Relaxed structures from a DFT study of atomic F adsorbed on Rh(111) precovered with 9.9 AlF per nm²

They can include metastable forms and reference structures, such as a clean host or a free molecule. Learned potentials proposed many of the starting structures, and made any amorphous part.

A slab (Al10F11Rh64), relaxed in rev-vdW-DF2 with the first 32 atoms held:
85
Lattice="10.7803 0 0 -5.3901 9.336 0 0 0 22.5" pbc="T T F"
Rh 0 1.556 6
Rh 2.695 1.556 6
Rh 5.39 1.556 6
Rh 8.085 1.556 6
Rh -1.347 3.89 6
Rh 1.347 3.89 6
Rh 4.043 3.89 6
Rh 6.738 3.89 6
Rh -2.695 6.224 6
Rh 0 6.224 6
Rh 2.695 6.224 6
Rh 5.39 6.224 6
Rh -4.043 8.558 6
Rh -1.348 8.558 6
Rh 1.348 8.558 6
Rh 4.043 8.558 6
Rh 1.347 0.778 8.2
Rh 4.043 0.778 8.2
Rh 6.738 0.778 8.2
Rh 9.433 0.778 8.2
Rh 0 3.112 8.2
Rh 2.695 3.112 8.2
Rh 5.39 3.112 8.2
Rh 8.085 3.112 8.2
Rh -1.347 5.446 8.2
Rh 1.347 5.446 8.2
Rh 4.043 5.446 8.2
Rh 6.738 5.446 8.2
Rh -2.695 7.78 8.2
Rh 0 7.78 8.2
Rh 2.695 7.78 8.2
Rh 5.39 7.78 8.2
Rh 2.703 0.012 10.384
Rh 5.394 0.008 10.382
Rh -1.322 2.331 10.376
Rh 1.351 2.331 10.425
Rh 4.021 2.331 10.386
Rh 6.724 2.336 10.364
Rh 0.002 4.658 10.387
Rh 2.692 4.666 10.367
Rh 5.375 4.663 10.384
Rh 8.067 4.675 10.366
Rh -4.036 7.005 10.359
Rh -1.346 7.003 10.373
Rh 1.354 7.018 10.383
Rh 4.027 7.011 10.372
Rh 2.686 9.328 10.378
Rh 5.385 9.333 10.371
Rh 8.064 1.56 12.521
Rh 5.372 1.596 12.565
Rh -1.42 3.904 12.588
Rh 1.345 3.928 12.629
Rh 4.012 3.917 12.638
Rh 6.718 3.916 12.58
Rh -2.714 6.215 12.552
Rh 2.683 6.234 12.556
Rh 5.387 6.239 12.563
Rh 0.001 6.256 12.594
Rh -4.061 8.524 12.562
Rh -1.322 8.53 12.564
Rh 4.03 8.546 12.621
Rh -0.003 1.52 12.657
Rh 2.718 1.534 12.823
Rh 1.334 8.591 12.903
Al 6.736 1.145 14.534
Al 9.334 2.307 14.496
Al -0.189 4.723 14.493
Al -2.683 9.035 14.505
Al 1.31 2.486 14.606
Al 4.198 2.484 14.701
Al 4.602 5.288 14.657
Al -0.208 7.552 14.726
Al 2.655 7.606 14.731
Al 5.502 8.056 14.654
F 3.16 6.014 15.547
F 5.671 6.473 15.601
F 5.392 1.458 15.739
F 8.048 1.732 15.719
F -1.473 8.421 15.749
F 3.999 8.433 15.705
F 4.818 3.906 15.768
F -0.525 5.968 15.753
F -4.041 8.887 15.759
F 2.683 2.446 15.867
F 1.248 7.773 15.915
